Computed values

Within DFT (PBEsol), zinc gallium selenide (Fd-3m) is found to have a harmonic average of the effective mass of holes over crystal directions of 0.538 m_e. Cs2PdF3Cl (Amm2) was studied in HSE06 hybrid DFT (remark: doubtful), where its harmonic average of the effective mass of holes over crystal directions equals 3.267 m_e.